DFT results

1. TiN(111), with a full layer of NH in the places of the next N versus amorphous SiO2 with 4.1 OH per nm², initial uptake of MoCl5 after the inhibitor (dimethylamino)trimethylsilane (100 Pa; a full layer wherever it stays), 10 Pa precursor partial pressure: transition-state theory on r2SCAN+rVV10 (no better than guessing on published processes) (remark: this method missed its lab check on sticking probabilities; first steps on ideal surfaces, not a film's selectivity; one patch of a glass that a learned potential made; the slab has a lower form; this approach missed its lab check on selectivity) log10 of the uptake rate on NH-covered TiN over that on SiO2 (250 °C) 16.2